* MoTi (010) surface (space group Cmmm), film thickness 7.0 Å: DFT-LDA mean density of states in a window of roughly ±0.2 eV centred on E$_F$ 1.097 states/eV per atom
* Pt$_2$GeSi (100) surface (space group Pmn2$_1$), film thickness 7.3 Å: RPBE (remark: doubtful) mean density of states in a window of roughly ±0.2 eV centred on E$_F$ 0.407 states/eV per atom
* rock-salt MnO (space group Fm-3m), (001) surface, 4.3 Å film: vdW-DF-C09 (remark: not the ground state) mean density of states in a window of roughly ±0.2 eV centred on E$_F$ 0.363 states/eV per atom, degree of spin polarisation around E$_F$ -16.86 %, highest spin magnetic moment among all atomic sites 4.422 μ_B
* Au, (111) film, about 9 Å thick: revPBE (remark: doubtful) mean density of states in a window of roughly ±0.2 eV centred on E$_F$ 0.387 states/eV per atom
* Al$_2$Hf$_4$CN (11$\bar{2}$0) surface (space group P$\bar{3}$m1), film thickness 8.0 Å: DFT (PBE) mean density of states in a window of roughly ±0.2 eV centred on E$_F$ 0.592 states/eV per atom
* L10 CuAu (space group P4/mmm): DFT-LDA mean density of states in a window of roughly ±0.2 eV centred on E$_F$ 0.315 states/eV per atom, ⟨v$_F$⟩ 11.08 10⁵ m/s
* C49 ZrSi$_2$: r2SCAN meta-GGA mean density of states in a window of roughly ±0.2 eV centred on E$_F$ 0.194 states/eV per atom
* YGa3 (space group P63/mmc), (0001) surface, 4.5 Å film: DFT (PBE) (remark: doubtful) mean density of states in a window of roughly ±0.2 eV centred on E$_F$ 0.367 states/eV per atom
* hexagonal close-packed Na (0001) surface, film thickness 15.5 Å: PBEsol+D3(BJ) mean density of states in a window of roughly ±0.2 eV centred on E$_F$ 0.477 states/eV per atom
* MoHfSi (001) surface (space group Pnma), film thickness 12.3 Å: DFT (PBE) mean density of states in a window of roughly ±0.2 eV centred on E$_F$ 0.539 states/eV per atom
* MnW (010) surface (space group Cmm2), film thickness 8.5 Å: r2SCAN meta-GGA mean density of states in a window of roughly ±0.2 eV centred on E$_F$ 0.842 states/eV per atom, degree of spin polarisation around E$_F$ 7.08 %, highest spin magnetic moment among all atomic sites 3.059 μ_B
* AlB2-type LuB$_2$ (11$\bar{2}$0) surface, film thickness 6.4 Å: rev-vdW-DF2 (remark: doubtful) mean density of states in a window of roughly ±0.2 eV centred on E$_F$ 0.521 states/eV per atom
* rutile RuO$_2$ (001) surface, film thickness 10.8 Å: DFT (PBE) mean density of states in a window of roughly ±0.2 eV centred on E$_F$ 0.437 states/eV per atom
* Al$_3$NiRu (110) surface (space group I4mm), film thickness 6.5 Å: r2SCAN meta-GGA mean density of states in a window of roughly ±0.2 eV centred on E$_F$ 0.432 states/eV per atom
* SnTaS$_2$Se$_2$ (space group P2/m), 2D slab, 1 monolayer: DFT-LDA mean density of states in a window of roughly ±0.2 eV centred on E$_F$ 0.390 states/eV per atom
* Li, (110) thin film, thickness of about 11 Å, with substitution of the outermost Li by Mg: DFT (PBE) mean density of states in a window of roughly ±0.2 eV centred on E$_F$ 0.540 states/eV per atom